{"formula": "Al3BN3Sb", "sg": "Amm2, No. 38", "xc": "DFT-r2SCAN", "calculated density [g cm⁻³]": 4.021, "⟨dNN⟩ [Å]": 1.802, "unit cell dimension a [Å]": 3.156, "unit-cell edge length b [Å]": 7.887, "cell parameter along the c axis [Å]": 8.480, "average N-site bond length (first coordination sphere) [Å]": 1.772}
{"formula": "HfW3C2N2", "sg": "R-3m, No. 166", "case": "lattice parameters set to HfTi3C2N2 values", "xc": "PET-OMat-S (machine-learned potential)", "Hill-averaged shear modulus GH [GPa]": 64.50, "Hill-averaged Young's modulus [GPa]": 182.3, "second-order elastic constant C11 [GPa]": 516.9, "second-order elastic constant C12 [GPa]": 288.0, "second-order elastic constant C13 [GPa]": 361.0, "second-order elastic constant C33 [GPa]": 340.4}